Computed values

HfZrMoZn in P4mm, (110) surface, 9.5 Å film | r2SCAN meta-GGA | mean nearest-neighbour (NN) spacing 2.789 angstrom | distance between the top and bottom atomic planes of the slab 7.234 angstrom | minimum atomic pair distance r_min 2.739 angstrom
Al1 Au2 Ba1 Sn1 in #129, point defect V_Al^{×}, simulation box of 30 atoms | r2SCAN meta-GGA | DOS near EF (about ±0.4 eV) 0.384 states/eV per atom
Mo4 Ta4 W3 in #12, point defect Ta_Mo^{×} (next to 3 Mo, 2 Ta and 3 W), 44-atom supercell, referenced to the pure elements | GGA-PBEsol | formation energy -0.10 eV
Hf1 Pt1 Sr1 (100) surface in #129, 7.0 Å slab | r2SCAN meta-GGA | workfunction 3.06 eV
Cu1 Ga1 Mn1 S3 in #1, point defect Cu_S^{×} (next to 2 Cu, 1 Ga and 1 Mn), 36-atom supercell, referenced to the pure elements | GGA-PBEsol | formation energy 3.57 eV
Al3 As4 In1 in #24, point defect As_In^{×}, simulation box of 32 atoms | HSE06 hybrid DFT | calculated maximum bandgap in the neighbourhood of the Fermi energy 0.327 eV | calculated gap between the highest occupied and lowest unoccupied levels 0.327 eV
TaPt2S3Se3 in Cm | DFT-LDA | DOS near EF (about ±0.2 eV) 0.494 states/eV per atom
Cu1 Fe1 O1 in #129, nanosheet, 2-layer stack | HSE06 hybrid DFT (remark: not the ground state) | calculated Eg 0.00 eV
Al1 Ir4 in #87 | optPBE-vdW | lowest zone-center optical phonon frequency (negative if imaginary) 117.8 cm⁻¹
Co1 Cu2 Zr1 in #69 | GGA-PBEsol | volume per atom 13.2 Å³/atom
Pt1 Rh1 W1 (100) surface in #44, 6.8 Å slab | r2SCAN meta-GGA | mean nearest-neighbour (NN) spacing 2.593 angstrom | distance between the top and bottom atomic planes of the slab 5.392 angstrom | minimum atomic pair distance r_min 2.533 angstrom
Hf1 Si4 Ti1 Zr4 in #83, point defect Ti_Zr^{×}, 30-atom supercell, referenced to the pure elements | GGA-PBEsol | formation energy 0.50 eV
C3 Ge1 Si4 in #25, point defect N_C (site 2 of 2), 8.33% N doping | r2SCAN meta-GGA (remark: doubtful: the cells may differ in a second way, such as a distortion that only some of them made, so their differences needn't come from the stated change) | a-axis length 3.086 angstrom | b lattice parameter 6.933 angstrom | cell parameter along the c axis 4.609 angstrom | mean distance between the dopant and its 4 nearest neighbours 2.025 angstrom | relative change in volume per atom 0.181 %
Cu4 Mn1 Te4 (001) surface in #121, 5.9 Å slab | PET-OMat-S (machine-learned potential) | surface energy per unit area 0.46 J/m^2
As7 Ga4 In4 Sb1 in #6, point defect Mg_In (site 4 of 4), 1/8 substitution | GGA-PBEsol | calculated gap between the highest occupied and lowest unoccupied levels 0.000 eV
Mg1 Sc1 Zr2, (110) surface slab, ~9 Å thick, outermost Mg replaced by Cd | vdW-DF2 | workfunction 3.07 eV
Cu1 Ir1 (100) surface in #12, 10.7 Å slab | DFT-LDA | calculated Eg 0.00 eV
Pd2Si in P-62m | AM05 | DOS near EF (about ±0.4 eV) 0.231 states/eV per atom
As2 Ba2 Mn2 O1 in #12, point defect H_i^{×}, simulation box of 28 atoms | MS0 | M_tot per cell 1.001 Bohr magnetons | largest local magnetic moment (spin contribution) 4.103 Bohr magnetons
I6 In1 Lu1 in #5, nanosheet, 1L | rev-vdW-DF2 (remark: doubtful) | average electron effective mass 0.59 m_0
S3 Se4 Sn4 Te1 in #160, point defect Se_i^{×}, simulation box of 24 atoms | optB88-vdW | calculated gap between the highest occupied and lowest unoccupied levels 0.000 eV
Cu6 Pt1 (101) surface in #139, 8.0 Å slab | HSE06 hybrid DFT | workfunction 4.44 eV
Ge1 La6 P2 Te3 in #2 | DFT-LDA | DOS near EF (about ±0.4 eV) 0.347 states/eV per atom
Mg4IrRhSn2 in P-6m2 | r²SCAN+rVV10 | DOS near EF (about ±0.4 eV) 0.378 states/eV per atom